First-principles data

Crystal & Space group & System & Method & Remark & Result \\
\hline
CaAl2Te4 & I422 & - & r²SCAN & - & m_e* 0.30 m₀ \\
Ca6ZrSe8 & Fm-3m, No. 225 & neutral Se vacancy (5-fold site), 30-atom supercell & r²SCAN+D3(BJ) & doubtful: the moment doesn't fit the electron count, so bands are partly filled on this k-mesh & total magnetic moment per cell 1.661 μ_B; max. atomic spin moment m_s 0.253 μ_B \\